Computed values

| Compound | Symmetry | System | Theory | Minimum optical phonon frequency ω_min at the Γ point (imaginary modes negative) [1/cm] |
|---|---|---|---|---|
| Ca2PtAu | Amm2 | +2.4% uniaxial strain along [100], other dimensions held | r2SCAN meta-GGA | 65.62 |
| MgLa2FeO6 | C2/m | - | PET-OMat-S (machine-learned potential) | 87.78 |